First-principles data

a-InGaZnO₄ (cooling rate 270 K/ps), O atom (bonded to 2 In, 1 Ga and 1 Zn; 2.70 Å from the defect) at interstitial H (charge -1; as H on metal; nearest metals Zn at 1.7 Å, In at 1.8 Å, Ga at 3.0 Å, Zn at 3.0 Å and Ga at 3.5 Å) by r²SCAN (remark: such values missed their lab check; a learned potential made the glass; usually not the lowest form at this charge) => quadrupole coupling C_Q of ¹⁷O -3.19 MHz, field-gradient asymmetry η 0.64